Within DFT-PBEsol, MgLaNiSi2 (space group I-4m2) (same cell size and shape as MgLaPdSi2) is found to have an electrical resistivity at 300 K of 20.2 μΩ cm.